| Formula | System | Functional | Remark | Core-level Rh 3d5/2 binding energy (from the Fermi level, calibrated to one measured line) [eV] | Core-level Rh 3d5/2 binding-energy shift (relative to the substrate's own line) [eV] | Initial-state part of the Rh 3d5/2 shift (relative to the substrate's own line) [eV] | Final-state (screening) part of the Rh 3d5/2 shift (relative to the substrate's own line) [eV] |
|---|---|---|---|---|---|---|---|
| bare Rh(111) surface | surface Rh atom (bonded to H and 9 Rh, and to C of the adsorbate; 0.1 Å above the adsorbate-free surface's top heavy atom; one of 2 alike) beside the adsorbed product of the step Me* → CH2* + H* (earlier: Me is adsorbed alone), coverage 1.01 × 10¹⁴ cm⁻² | r²SCAN ΔSCF on r²SCAN+rVV10 geometries | the product may have lower forms | 307.14 | -0.08 | -0.28 | 0.20 |